| Formula | Case | Method | Combined contribution of all lithium atoms to the net spin magnetisation [electrons] | Combined contribution of all sodium atoms to the net spin magnetisation [electrons] | Combined contribution of all oxygen atoms to the net spin magnetisation [electrons] | Combined contribution of all zinc atoms to the net spin magnetisation [electrons] |
|---|---|---|---|---|---|---|
| zincite (zinc monoxide) | Li_Zn–Na_Zn complex, defect charge -1, electron spin 1/2, point symmetry ~C1 | DD-PBE0 on HSE06 geometries | 0.00 | 0.01 | 0.97 | 0.01 |